Calculations on NO on chlorinated rutile TiO<sub>2</sub>(110) (2.6 terminal Cl and 2.6 bridging Cl per nm²) (not dissociated, surface concentration 0.87E14 cm-2) with r2SCAN+rVV10 yield a shortest N-Ti bond length between adsorbate and surface of 2.40 Å and a maximum adsorption-induced N–O bond length change of -0.007 Å.